Calculated properties

When BaTiV2O8 in P-3m1 is calculated with PET-OMat-S (machine-learned potential), the c44 is 27.01 GPa, the ν (Hill average) is 0.302, the aggregate compressional wave velocity VP is 5.501 km/s, the speed of sound (shear waves, polycrystal) is 2.929 km/s and the θD^el is 384.1 K.